First-principles data

We ran BEEF-vdW on KTlTe₂ [I4/mcm] and found that its C44 is 6.43 GPa, its νH is 0.272, its longitudinal wave velocity of the polycrystalline aggregate is 2.226 km s⁻¹, its transverse acoustic velocity vT in polycrystalline form is 1.245 km s⁻¹ and its Debye temperature ΘD from the average sound velocity is 123.1 K. We ran SOGGA on ordered Ba₀.₅Sr₀.₅F [R3̄m] and found that its C44 is 16.84 GPa, its νH is 0.311, its longitudinal wave velocity of the polycrystalline aggregate is 3.856 km s⁻¹, its transverse acoustic velocity vT in polycrystalline form is 2.021 km s⁻¹ and its Debye temperature ΘD from the average sound velocity is 223.4 K. As measured, BaO (rock salt, Fm-3m) has a Poisson's ratio of 0.297 (298 K, adiabatic, Hill average of single-crystal constants, ultrasonic pulse), a longitudinal speed of sound of 4.528 km/s (296 K, adiabatic, Hill average of single-crystal constants, ultrasonic pulse), a transverse speed of sound of 2.43 km/s (298 K, adiabatic, Hill average of single-crystal constants, ultrasonic pulse) and a Debye temperature of 290.9 K (298 K, from elastic constants, Hill average of single-crystal elastic constants, ultrasonic pulse). We ran PET-OMAD-S (machine-learned potential) on NiAs-type BaO and found that its C44 is 24.41 GPa, its νH is 0.326, its longitudinal wave velocity of the polycrystalline aggregate is 4.149 km s⁻¹, its transverse acoustic velocity vT in polycrystalline form is 2.110 km s⁻¹ and its Debye temperature ΘD from the average sound velocity is 258.7 K. When Ta₂ZrTiN₄ [P3m1] is calculated with PET-OMAD-S (machine-learned potential), the C44 is 139.2 GPa, the νH is 0.263, the longitudinal wave velocity of the polycrystalline aggregate is 6.606 km s⁻¹, the transverse acoustic velocity vT in polycrystalline form is 3.747 km s⁻¹ and the Debye temperature ΘD from the average sound velocity is 567.1 K. We ran PET-OMat-S (machine-learned potential) on CoNi₂Ag [R3̄m] and found that its C44 is 47.26 GPa, its νH is 0.327, its longitudinal wave velocity of the polycrystalline aggregate is 5.079 km s⁻¹, its transverse acoustic velocity vT in polycrystalline form is 2.573 km s⁻¹ and its Debye temperature ΘD from the average sound velocity is 369.0 K. We ran PET-OMAD-S (machine-learned potential) on HfNb₃ [P4/mmm] and found that its C44 is 14.67 GPa, its νH is 0.436, its longitudinal wave velocity of the polycrystalline aggregate is 3.829 km s⁻¹, its transverse acoustic velocity vT in polycrystalline form is 1.293 km s⁻¹ and its Debye temperature ΘD from the average sound velocity is 166.1 K. When TiSi₂C₃ [P3m1] is calculated with PET-OMat-S (machine-learned potential), the C44 is 39.75 GPa and the νH is 0.300. We ran DFT (PBEsol) on ScPtPdIn [F4̄3m] and found that its C44 is 73.99 GPa, its intraband plasma frequency ωp (isotropic average) is 5.833 eV, its ρ0λ averaged over transport directions is 10.03 10⁻¹⁶ Ω m² and its νH is 0.384. When Ti3Cu3SiGe2 [P-62m] is calculated with PET-OMat-S (machine-learned potential), the C44 is 101.0 GPa, the νH is 0.282, the longitudinal wave velocity of the polycrystalline aggregate is 5.827 km s⁻¹, the transverse acoustic velocity vT in polycrystalline form is 3.212 km s⁻¹ and the Debye temperature ΘD from the average sound velocity is 438.4 K. When Cd₂HgZn₃S₆ [P3m1] is calculated with PET-OMat-S (machine-learned potential), the C44 is 20.51 GPa, the νH is 0.325, the longitudinal wave velocity of the polycrystalline aggregate is 4.281 km s⁻¹, the transverse acoustic velocity vT in polycrystalline form is 2.179 km s⁻¹ and the Debye temperature ΘD from the average sound velocity is 254.9 K. We ran DFT (PBEsol) on CaSb2TiO6 [R3] and found that its C44 is 19.97 GPa, its largest normal-mode wavenumber at the simulation cell's Brillouin-zone center is 674.7 cm^-1 and its νH is 0.320. When PbZnS₂ [R3̄m] is calculated with DFT-LDA, the C44 is 37.56 GPa, the νH is 0.344, the longitudinal wave velocity of the polycrystalline aggregate is 4.133 km s⁻¹, the transverse acoustic velocity vT in polycrystalline form is 2.016 km s⁻¹ and the Debye temperature ΘD from the average sound velocity is 249.7 K.